Ti(0001) with its terrace covered by 7.6 F per nm², etch step *TiF3 + *F → TiF4(g) (the Ti is an adatom, and takes F from the terrace), 1.19 nm² cell; r2SCAN+rVV10 (remark: r2SCAN+rVV10's magnetism here may be an artefact); r(Ti-F) at the TS, bond formed: 2.92 angstrom; length of the shortest of 3 scissile Ti-F bonds in the transition-state geometry: 1.93 angstrom; length of the longest of 3 scissile Ti-F bonds in the transition-state geometry: 3.85 angstrom; ν_imag of the transition state (lower bound): 91 1/cm